Calculated properties

## Ti5CrIr4 [P4/mmm]
DFT-r2SCAN results
absolute local spin moment on Cr including SOC: 1.10 μ_B

## AmOF [R-3m]
DFT-r2SCAN results
absolute local spin moment on Am including SOC: 5.23 μ_B

## tetragonal Np1 Sb1 [P4/mmm]
r2SCAN+rVV10 results
absolute local spin moment on Np including SOC: 3.92 μ_B
total spin magnetic moment with spin-orbit coupling: 4.34 μB per formula unit

## monoclinic Br2 Mn2 O3 Te1 [P2₁/m]
r2SCAN+U+rVV10 results
absolute local spin moment on Mn including SOC: 4.17 μ_B